First-principles data

Sr$_{2}$Ru$_{4}$Ge$_{2}$AsP in Amm2, +2% equibiaxial strain in (100) by r2SCAN meta-GGA -> strain energy per atom 8.435 meV/atom, average in-plane stress (tensile positive) 3.422 GPa
Ca3SnF2 in Cmcm, -0.8% biaxial strain in the (001) plane by GGA-PBEsol -> strain energy per atom 0.705 meV/atom, average in-plane stress (tensile positive) -0.642 GPa
L12 Pt3Ag in Pm-3m, -1.6% uniaxial strain along [001] by PET-OMat-S (machine-learned potential) -> strain energy per atom 1.142 meV/atom, uniaxial normal stress (compression negative) -1.392 GPa
Sb$_{2}$SnSe$_{5}$ in P1, under biaxial strain of -2.4% in the (001) plane, other dimensions fixed by SevenNet-l3i5+D3(BJ) (machine-learned potential) -> strain energy per atom 4.187 meV/atom, average in-plane stress (tensile positive) -0.949 GPa
CdB$_{2}$O$_{4}$ in Cccm, uniaxial strain ε = -1.6% along [100] by GGA-PBEsol -> strain energy per atom 3.364 meV/atom, uniaxial normal stress (compression negative) -7.188 GPa
Mg2Pb2SnS5 in R3m, +2.4% uniaxial strain along [0001], other dimensions held by vdW-DF-C09 -> strain energy per atom 4.125 meV/atom, uniaxial normal stress (compression negative) 2.453 GPa
rhombohedral Bi$_{2}$Te$_{3}$ in R$\bar{3}$m, uniaxial strain ε = -2.4% along [1$\bar{1}$00] by r2SCAN+D3(BJ) -> strain energy per atom 3.236 meV/atom, uniaxial normal stress (compression negative) -1.210 GPa
Ag$_{2}$ZnSiS$_{4}$ in Pc, uniaxial strain ε = -2% along [001] by MACE-MPA-0 (machine-learned potential) -> strain energy per atom 1.240 meV/atom, uniaxial normal stress (compression negative) -0.901 GPa
anosovite-type Ta$_{3}$N$_{5}$, +0.75% equibiaxial strain in (010) by r2SCAN meta-GGA -> strain energy per atom 2.022 meV/atom, average in-plane stress (tensile positive) 3.350 GPa
Sr$_{2}$CaPbTe$_{4}$ in P2/m, uniaxial strain ε = +1% along [001] by r2SCAN meta-GGA -> strain energy per atom 0.541 meV/atom, uniaxial normal stress (compression negative) 0.486 GPa
ordered GaAs$_{0.5}$Sb$_{0.5}$ in Cm, +3% [100] uniaxial strain, lateral dimensions fixed by r2SCAN+D4 -> strain energy per atom 8.945 meV/atom, uniaxial normal stress (compression negative) 3.672 GPa
ilmenite-type LiNbO$_{3}$ in R$\bar{3}$, sheared by +4.5% between the [1$\bar{1}$00] and [11$\bar{2}$0] axes by GGA-PBEsol -> strain energy per atom 3.836 meV/atom, shear stress 2.458 GPa